* Ba3FeO4 in R-3c, Ga substituting for Fe, 1 in 4: r2SCAN+rVV10 largest atomic spin magnetic moment 3.218 μ_B
* Na<sub>2</sub>NiPbO<sub>4</sub> in P2/m, No. 10: DFT (r2SCAN) largest atomic spin magnetic moment 1.674 μ_B
* SmSeO<sub>3</sub>Cl in Pnma, No. 62: hybrid DFT (HSE06) largest atomic spin magnetic moment 4.873 μ_B
* Cr<sub>4</sub>AlTe<sub>8</sub> in F-43m, No. 216: HISS largest atomic spin magnetic moment 3.494 μ_B